DFT results

DFT (r2SCAN) gives RaReO4 (I41/a, no. 88) a mean Bader effective charge QB of Ra of 1.73 e, a mean Bader effective charge QB of Re of 2.64 e and a mean Bader effective charge QB of O of -1.09 e.
DFT (r2SCAN) gives Cu15Al4Sn (P4/mmm) a Fermi-level density of states g(EF) in the presence of SOC of 0.26 per eV per atom.